r2SCAN+rVV10 run on Ge2N2O (Imm2), (110) face, 11.8 Å thin film (remark: doubtful: it includes the strain energy of another functional's geometry) finished: surface formation energy = 1.8 J m-2
HSE06+D3(BJ) run on zinc-blende InAs, (110) face, 10.9 Å thin film finished: electron affinity = 4.1 eV; vs experiment: electron affinity = 4.9 eV (single crystal, (110) face, photoelectric threshold minus gap)
PBEsol run on ordered Sn0.25Si0.75O2 (C2) finished: calculated largest gap near E_F = 3.517 eV, calculated energy gap between occupied and unoccupied states = 3.517 eV
MACE-MPA-0 (machine-learned potential) run on Mo2SSeTe2 (P3m1), P_{S} defect, 1 of 4 replaced (remark: doubtful: it includes the strain energy of another functional's geometry) finished: substitution energy = 1.5 eV
LDA run on ordered InAs0.5Sb0.5 (P3m1), (11-20) face, 6.7 Å thin film (remark: doubtful: it includes the strain energy of another functional's geometry) finished: surface formation energy = 0.5 J m-2
PBE run on LaCuSbO (P4/nmm), (100) face, 8.2 Å thin film finished: surface formation energy = 0.6 J m-2
PBEsol+D3 run on RbMgBO3 (P63/mmc), Zn substituting for B, 1 in 6 (remark: doubtful: the moment doesn't fit the electron count, so bands are partly filled on this k-mesh) finished: net spin magnetization integrated over the cell = 0.823 μ_B, max. atomic spin moment m_s = 0.139 μ_B
PBE run on LiBSTe (Pmm2), Va_{B} (q = 0) defect, simulation box of 32 atoms finished: mean density of states in a window of roughly ±0.4 eV centred on E_F = 0.135 states/eV per atom
rev-vdW-DF2 run on ordered W0.5Mo0.5O3 (Pmn21), 2D sheet, 2 layers thick finished: energy of cleavage = 0.3 J m-2
PET-OMAD-S (machine-learned potential) run on A15 Mo3Al, Va_{Mo} (q = 0) defect, 32-atom host supercell, Mo-rich regime finished: ΔE_f = 3.4 eV
PBE run on antiperovskite Sm3InN finished: mean density of states in a window of roughly ±0.4 eV centred on E_F = 3.466 states/eV per atom, spin polarisation in the vicinity of the Fermi level = 79.65 %, max. atomic spin moment m_s = 5.407 μ_B
HSE06 run on MgGeP2 (Pna21), (010) face, 4.1 Å thin film finished: calculated band-gap energy = 2.3 eV; vs experiment: bulk MgGeP2 (sphalerite, F-43m): band gap = 2.0 eV
r²SCAN run on SnSi3CGe3 (P3m1), Ge_{Sn} (q = 0) defect, 32-atom simulation cell, with respect to the elemental phases (remark: doubtful: it includes the strain energy of another functional's geometry) finished: ΔE_f = 0.6 eV
PET-OMat-S (machine-learned potential) run on LaMn2Si2 (I4/mmm), (101) surface, 11.3 Å film finished: surface formation energy = 1.6 J m-2
PBEsol run on TaNb2N5 (Cmc21) finished: E_form = -1.1 eV/atom
r²SCAN run on In2AlGaO6 (R3) finished: electron band mass = 0.25 m_e